Calculated properties

- tetragonal HfZrNi₂Cu₂In₂ (space group P4̄m2, No. 115): r²SCAN bulk elastic modulus 145 GPa
- Sr2Cu2Cl7 (space group C2/m): r2SCAN+rVV10 electron band mass 3.00 mₑ
- tetragonal Ru₂TaSn (space group I4/mmm, No. 139): r²SCAN d_NN(Ru–Sn) 2.75 Å, d_NN(Ru–Ta) 2.75 Å
- tetragonal RbLi₂AgBr₄ (space group I4̄2m, No. 121): r2SCAN+rVV10 in-plane (ab) electron effective mass 0.41 mₑ, m_e*[001] 0.36 mₑ
- BaZr(AsO4)2 (space group P-3): r²SCAN electron band mass 1.80 mₑ
- rhombohedral Cs₂ThW₃O₁₂ (space group R3̄m, No. 166): r²SCAN in-plane (ab) hole effective mass 3.2 mₑ, hole effective mass along c 1.4 mₑ
- trigonal BaAg₂(CO₃)₂ (space group P3̄, No. 147): r2SCAN+rVV10 n(O 2p) per atom summed over filled states 4.9, mean energy of the filled oxygen 2p states measured from the valence band edge -3.65 eV
- tetragonal Nb₂Ni₂Ir (space group P4/mbm, No. 127): r²SCAN wavelength of the dip in reflectivity 730 nm, dip reflectance 52 %
- Ti2FeCoSb2 (space group P-4m2): r²SCAN EFG tensor eigenvalue V_zz for Co -0.95 ×10²¹ V/m², η of the EFG at Co 0.00, Co quadrupolar coupling magnitude 9.67 MHz, highest Co NQR frequency 2.07 MHz, EFG tensor eigenvalue V_zz for Sb -2.69 ×10²¹ V/m², η of the EFG at Sb 0.51
- hexagonal Sc₃Pd₂PtGa₃ (space group P6̄2m, No. 189): r²SCAN plasma frequency ω_p 3.67 eV, root-mean-square Fermi velocity 3.23 ×10⁵ m/s, product of electrical resistivity ρ and carrier mean free path λ 14.1 ×10⁻¹⁶ Ω m², lowest Drude plasma frequency 3.22 eV, Drude plasma energy (maximum over directions) 4.43 eV, ρ_0λ along the best axis 9.57 ×10⁻¹⁶ Ω m²
- rhombohedral Y₈AsTe₄S₃ (space group R3̄m, No. 166): r2SCAN+rVV10 cell volume per atom 25 A^3/atom
- KAc(SeO3)2 (space group R-3): r²SCAN m_e* (DOS) 6.9 mₑ, effective DOS N_c (T = 300 K) 4.6e+20 per cm³, gap to the next-higher conduction band 0.48 eV, hole effective mass m_p* 1.6 mₑ, hole density-of-states effective mass 1.7 mₑ, VB effective density of states at 300 K 5.5e+19 per cm³
- triclinic Ni₂Ru₂Ir₅ (space group P1̄, No. 2): r²SCAN reflectivity at 450 nm 74 %, reflectivity at 550 nm 75 %, reflectivity at 633 nm 78 %, reflectivity at 650 nm 78 %
- rhombohedral cobalt(III) sulfate (space group R3̄c, No. 167): HSE max abs(m) in Co atomic spheres 3.18 Bohr magnetons
- monoclinic C₆H₆N₁₀O₁₀ (space group P2₁/c, No. 14): r2SCAN+rVV10 n(C 2p) per atom summed over filled states 2.2, mean energy of the filled carbon 2p states measured from the valence band edge -4.92 eV, n(H 1s) per atom summed over filled states 0.4, mean energy of the filled hydrogen 1s states measured from the valence band edge -7.09 eV, n(O 2p) per atom summed over filled states 4.5, mean energy of the filled oxygen 2p states measured from the valence band edge -3.26 eV
- triclinic KTiBr₃ (space group P1, No. 1): HSE calculated lowest direct bandgap 2.59 eV